[r2SCAN ΔSCF] diamond cubic Si (Fd-3m), Bi on Si's site, charge +1, atom: Si with 3 Si at 2.34 Å and 1 Bi at 2.62 Å, 2.6 Å from the defect (remark: such values missed their lab check; one k-point can split like atoms by about 0.3 eV; the frozen core may make Si's shifts 10 to 20% too large): Si 2p core-level shift relative to the perfect crystal = 0.50 eV, initial-state Si 2p binding-energy shift with respect to the pristine crystal = 0.60 eV, screening contribution to the Si 2p binding-energy shift with respect to the pristine crystal = -0.10 eV